When LuV₂Ga₄ [I4/mmm] is calculated with r2SCAN, the D_calc is 8.18 g cm⁻³, the cohesive energy is 4.07 eV/atom and the Fermi-level density of states is 0.434 per eV per atom.
We ran r2SCAN on K₂RuSe₂ [Immm] and found that its D_calc is 4.02 g cm⁻³, its energy relative to the most stable decomposition products is 178 meV per atom and its cohesive energy is 3.37 eV/atom.
We ran PBE on BaLaCuSe₃ [Cmcm] and found that its D_calc is 5.63 g cm⁻³, its energy relative to the most stable decomposition products is -48 meV per atom and its cohesive energy is 4.55 eV/atom.
We ran r2SCAN on BaMgNH [R3̄m] and found that its D_calc is 4.33 g cm⁻³ and its cohesive energy is 3.32 eV/atom.
We ran r2SCAN on Rb₃Np₄O₁₃ [Cmcm] and found that its D_calc is 7.54 g cm⁻³ and its cohesive energy is 5.62 eV/atom.
When In₂ZrF₆ [P3̄m1] is calculated with PBE, the D_calc is 3.23 g cm⁻³ and the cohesive energy is 4.83 eV/atom.
We ran r2SCAN on RbKPt₃Au₂ [R3̄m] (no spin) and found that its D_calc is 10.41 g cm⁻³, its cohesive energy is 3.74 eV/atom and its Fermi-level density of states is 0.69 per eV per atom.
Experimentally, MnF3 (C2/c) has a cohesive energy of 4.12 eV per atom (heats of formation). Experimentally, MnF3 (triclinic, distorted rhombohedral, P-1) has a density of 3.66 g/cm³ (powder, X-ray diffraction). We ran r2SCAN on manganese trifluoride (MnF₃) [R3̄c] and found that its D_calc is 3.43 g cm⁻³, its energy relative to the most stable decomposition products is -100 meV per atom, its cohesive energy is 4.31 eV/atom and its Fermi-level density of states is 0.06 per eV per atom.
We ran r2SCAN on NiOs₂Ir₂ [I4/mmm] (no spin) and found that its D_calc is 20.35 g cm⁻³, its cohesive energy is 6.97 eV/atom and its Fermi-level density of states is 1.019 per eV per atom.
We ran r2SCAN on Ti3Bi [Cmcm] (no spin) and found that its D_calc is 7.91 g cm⁻³, its cohesive energy is 4.23 eV/atom and its Fermi-level density of states is 1.13 per eV per atom.
In experiments on MnO (Fm-3m), the cohesive energy is 219 kcal/mol, or 4.75 eV per atom (six-coordinate structure). In experiments on MnO (manganosite, cubic, Fm-3m), the density is 5.37 g/cm³. When MnO [P42/mnm] is calculated with r2SCAN, the D_calc is 4.35 g cm⁻³, the energy relative to the most stable decomposition products is 43 meV per atom and the cohesive energy is 4.90 eV/atom.
When ordered WTe₁.₅S₀.₅ [R3m] is calculated with r2SCAN+rVV10, the D_calc is 8.98 g cm⁻³, the energy relative to the most stable decomposition products is 46 meV per atom and the cohesive energy is 4.83 eV/atom.